Formula, System, Functional, Shortest distance from the molecule's Cl to an inhibitor's F [angstrom], Height of the precursor Hf atom above the topmost heavy atom of the undisturbed layer [angstrom], Bader net charge of the adsorbate [e]
bare Ru(0001), "HfCl4 adsorbed on a full inhibitor layer of CF3COOH (bound by CF3COOH → C2O2F3* + ½ H2; 6.3 per nm²), 1.57 nm² cell", r2SCAN+rVV10, 3.27, 3.4, 0.03